Calculated properties

We ran PET-OMAD-S (machine-learned potential) on AlCu<sub>2</sub>Pd<sub>4</sub>Y [R-3m, No. 166] (remark: without LO-TO splitting) and found that its highest zone-center phonon is 357 cm⁻¹. We ran EAM (force field) on Co<sub>6</sub>CuNi<sub>5</sub> [Immm, No. 71] (remark: without LO-TO splitting) and found that its highest zone-center phonon is 315 cm⁻¹. We ran DFT-PBEsol on MgPbS<sub>3</sub>Sn [P3m1, No. 156] (remark: without LO-TO splitting) and found that its highest zone-center phonon is 275 cm⁻¹. We ran SevenNet-0 (machine-learned potential) on WCo2Pt [P4/mmm] (remark: without LO-TO splitting) and found that its highest zone-center phonon is 206 cm⁻¹.